Q: What does DFT-r2SCAN give for HfAgGa (space group #187)?
A: The width of the hyperbolic frequency range is 0.00 eV and the average interband contribution to Im(ε) in the 800–2500 nm range is 23.

Q: What does DFT-r2SCAN give for Y$_{6}$Mg$_{2}$C (space group #12)?
A: The width of the hyperbolic frequency range is 0.00 eV and the average interband contribution to Im(ε) in the 800–2500 nm range is 33.

Q: What does DFT-r2SCAN give for FeCo2Ni (space group P4/mmm)?
A: The width of the hyperbolic frequency range is 0.00 eV and the average interband contribution to Im(ε) in the 800–2500 nm range is 22.

Task: estimate the DFT-r2SCAN result for SrAu$_{2}$In$_{2}$ (space group #139).
Answer: width of the hyperbolic frequency range 0.00 eV and average interband contribution to Im(ε) in the 800–2500 nm range 24